Compound; Symmetry; System; Method; Remark; Result
rhodium silicide; No. 62; zirconium diffusing by the vacancy mechanism, Rh sublattice, paired with V_Rh, lattice parameters b < a < c; PBEsol on r²SCAN geometries; "not checked against measurements; an upper bound; activation energies built on it missed their lab check"; "migration barrier (along [010]) 2.78 eV; upper bound on the migration barrier (within the (001) plane) 3.01 eV; upper bound on the migration barrier (in all three dimensions) 3.78 eV; top of the highest hop in which the guest moves (above the lowest guest-vacancy pair) 1.28 eV"
tantalum mononitride; No. 189; interstitial magnesium diffusion; r2SCAN meta-GGA; not checked against measurements; "migration barrier (along [001]) 0.77 eV; migration barrier (in all three dimensions) 0.88 eV"
AlIr; No. 221; tantalum diffusing by the vacancy mechanism, on the Al sublattice, in a pair with one Al vacancy; RPBE on r²SCAN geometries; "not checked against measurements; activation energies built on it missed their lab check"; "migration barrier (in all three dimensions) 3.57 eV; top of the highest hop in which the guest moves (above the lowest guest-vacancy pair) 3.57 eV"
RuSi; Pm-3m; Sb migration by the interstitial mechanism; r2SCAN meta-GGA; not checked against measurements; "migration barrier (in all three dimensions) 2.54 eV; solution energy at the highest saddle (against bulk Sb) 11.90 eV"
titanium disilicide; No. 70; interstitial magnesium diffusion, lattice parameters a < b < c; RPBE on r²SCAN geometries; not checked against measurements; "migration barrier (along [101]) 0.59 eV; energy of the true interstitial above the lowest form, where it takes a host atom's site 0.52 eV"